First-principles data

La3P2 (space group P-3m1)
functional: r²SCAN+rVV10
shear modulus: 20.2 GPa
elastic modulus: 52.8 GPa
Poisson's coefficient ν: 0.31
mass per unit volume: 5.00 g/cm³
modulus of hydrostatic compression: 44.9 GPa
universal anisotropy: 0.66

Sr2Pd4Bi3Sb (space group P-4m2)
functional: r²SCAN+rVV10
volume-normalized absorption cross section of a small nanosphere in water (400–700 nm): 27 μm²/μm³
volume-normalized absorption cross section of a small nanosphere in water (700–1350 nm): 6.1 μm²/μm³

SrMgNi2In4 (space group Amm2)
functional: r2SCAN meta-GGA
volume-normalized absorption cross section of a small nanosphere in water (400–700 nm): 15 μm²/μm³
volume-normalized absorption cross section of a small nanosphere in water (700–1350 nm): 5.6 μm²/μm³

Y2InSi (space group P21/m)
functional: r2SCAN meta-GGA
volume-normalized absorption cross section of a small nanosphere in water (400–700 nm): 15 μm²/μm³
volume-normalized absorption cross section of a small nanosphere in water (700–1350 nm): 7.9 μm²/μm³

NH4Cu(HSeO3)2Cl (space group Pnma)
functional: r²SCAN+U
electron occupation of the 2p subshell per nitrogen atom: 4.2
occupied N 2p band center relative to the valence band maximum: -7.33 eV
electron occupation of the 1s subshell per hydrogen atom: 0.4
occupied H 1s band center relative to the valence band maximum: -7.29 eV
electron occupation of the 3d subshell per copper atom: 9.2
occupied Cu 3d band center relative to the valence band maximum: -3.27 eV

Hf4SnC2Te (space group P-6m2)
functional: r2SCAN meta-GGA
bulk elastic modulus: 147 GPa

Ca3CuAl3Si2 (space group P-62m)
functional: r2SCAN meta-GGA
reflectance (λ = 450 nm): 54 %
reflectance (λ = 550 nm): 60 %
reflectance (λ = 633 nm): 60 %
reflectance (λ = 650 nm): 60 %

WTeSe (space group P-6m2)
functional: HSE06 hybrid DFT
theoretical minimum direct band gap: 0.89 eV
theoretical band gap with SOC: 0.57 eV
theoretical min. direct gap (incl. SOC): 0.57 eV

Sr5Rh19P12 (space group P-62m)
functional: r2SCAN meta-GGA
Bader partial charge averaged over Sr sites: 1.35 e
Bader partial charge averaged over Rh sites: -0.19 e
Bader partial charge averaged over P sites: -0.26 e

Sr3Pd8Pt (space group R-3m)
functional: r2SCAN meta-GGA
volume-normalized absorption cross section of a small nanosphere in water (400–700 nm): 20 μm²/μm³
volume-normalized absorption cross section of a small nanosphere in water (700–1350 nm): 5.3 μm²/μm³

VOF (space group P21)
functional: HSE06 hybrid DFT
theoretical band gap E_g: 2.26 eV

hexagonal MnNiGe (space group P63/mmc)
functional: r2SCAN meta-GGA
average volume per atom: 13.1 Å³ per atom

Y3TeSe2 (space group P-3m1)
functional: r²SCAN+rVV10
bare conduction-electron plasma energy E_p: 4.53 eV
lowest principal unscreened plasma frequency: 4.33 eV
lowest bulk plasmon energy: 2.58 eV
transparency bandwidth above the plasmon resonance: 0.00 eV
Q_LSP (−ε′/ε″) at 633 nm: 1.4
solar absorptance of an opaque sample: 36 %

Co2Rh3Pt4 (space group C2/m)
functional: r2SCAN meta-GGA
g(E_F): 0.89 per eV per atom

Na3I2Br (space group Immm)
functional: r²SCAN+rVV10 shifted to the HSE06 gap
static index of refraction (electronic only): 1.80
ε_∞: 3.25
589 nm refractive index: 1.85
long-wavelength Δn: 0.001
589 nm birefringence: 0.001
constringence: 28

TlBaPS4 (space group P21/m)
functional: r²SCAN+rVV10
dE_g/dP: -96.5 meV/GPa
theoretical band-gap deformation potential dE_g/d ln V: 2.01 eV
theoretical dE_g^dir/d ln V: 1.65 eV
modulus of hydrostatic compression: 20.9 GPa

CuGaTiTe3 (space group P21/m)
functional: r²SCAN+rVV10
DOS at E_F with SOC: 0.11 per eV per atom

Rb2ErTmSe4 (space group P2/m)
functional: r²SCAN+rVV10
remark: 4f levels left out
theoretical minimum direct band gap: 2.27 eV

CsZn4SbO7 (space group P63mc)
functional: r²SCAN shifted to the HSE06 gap
direct absorption onset at α = 1 μm⁻¹: 2.79 eV
theoretical onset energy in excess of the band gap E_g: 0.04 eV
direct absorption onset at α = 10 μm⁻¹: 3.77 eV
direct contribution to the absorption coefficient at 589 nm: 0.00 per μm
theoretical maximum power conversion efficiency of a 0.5 μm thick solar cell from direct absorption: 7.1 %

Pd2AgAu9 (space group P4/mmm)
functional: r2SCAN meta-GGA
interband contribution to ε_2 at 3 eV: 8.2
interband contribution to ε_2 at 5 eV: 5.0

Ag3VO4 (space group C2/c)
functional: r2SCAN meta-GGA
elastic modulus c46: 7.5 GPa

Rb6PbF12 (space group R-3)
functional: r2SCAN meta-GGA
Pb 6s partial density of states at the Fermi level per eV per Pb atom: 0.00
Pb 6p partial density of states at the Fermi level per eV per Pb atom: 0.00
F 2p partial density of states at the Fermi level per eV per F atom: 1.18

AgAu7In2Sb2 (space group C2/m)
functional: r2SCAN meta-GGA
shortest Au–In bond length: 2.69 angstrom
shortest Au–Sb bond length: 2.78 angstrom
shortest Ag–Au bond length: 2.86 angstrom

Ti5B2Sb (space group I4/mcm)
functional: r2SCAN meta-GGA
remark: metallic, and in good metals electrons carry most of the heat
K/μ: 1.91
longitudinal sound velocity v_L: 6.63 km s⁻¹
transverse sound velocity: 3.68 km s⁻¹
mean sound speed: 4.10 km s⁻¹
Debye temperature: 499 K
minimum lattice thermal conductivity: 1.3 W/m·K